Calculations on C20H12ClO2PS in P-1, no. 2 with r2SCAN+rVV10 yield a C 2p orbital occupancy per atom of 2.8, an occupied C 2p band center relative to the valence band maximum of -5.06 eV, a H 1s orbital occupancy per atom of 0.7, an occupied H 1s band center relative to the valence band maximum of -6.04 eV, a P 3p orbital occupancy per atom of 1.9 and an occupied P 3p band center relative to the valence band maximum of -4.62 eV.
With r2SCAN shifted to the HSE06 gap, we obtain for RaOsF6 in R-3m an index of refraction at 589 nm for light polarized perpendicular to the c-axis of 1.67 and a c-axis refractive index at 589 nm of 1.69.
With r2SCAN, we obtain for ZrTi2Co9 in R-3m, no. 166 a mean Bader basin volume V_Bader of Zr of 13.6 Å³, a mean Bader basin volume V_Bader of Ti of 10.4 Å³ and a mean Bader basin volume V_Bader of Co of 12.9 Å³.
Calculations on Pb2Cu(OH)4Cl2 in P4mm with r2SCAN+U+rVV10 yield an E_hull of 0.0 meV/atom, a density ρ of 5.51 g/cm^3 and an E_form (SOC) of -1.141 eV atom⁻¹. Experimentally, it has a density of 5.42 g/cm³ (diaboleite, single crystal, microbalance).
Calculations on W2MoMnB4 in Pmm2 with r2SCAN yield an atomic volume of 9.9 A^3/atom.
Calculations on Sr2ZrTiO6 in P4mm, no. 99 with r2SCAN yield a formation energy per atom of -3.48 eV atom⁻¹.
Calculations on Sc2FeRu3 in R-3m, no. 166 with r2SCAN yield a mean Bader basin volume V_Bader of Sc of 10.8 Å³, a mean Bader basin volume V_Bader of Fe of 13.5 Å³ and a mean Bader basin volume V_Bader of Ru of 19.9 Å³.
Calculations on BaCu4Sb2 in R-3m, no. 166 with r2SCAN yield a magnitude of the Sb quadrupole coupling constant of 22.1 MHz and a Sb NQR frequency ν_NQR (highest line) of 6.62 MHz.